DFT results

1. clean Mo(110), reaction Hacac → acac* + H* (by O-H scission; Hacac = acetylacetone (enol)), surface cell area 1.12 nm²: r²SCAN+rVV10 O–H separation at the saddle point for the bond that breaks 1.27 Å, lower bound for the imaginary normal-mode frequency of the first-order saddle point 1319 cm-1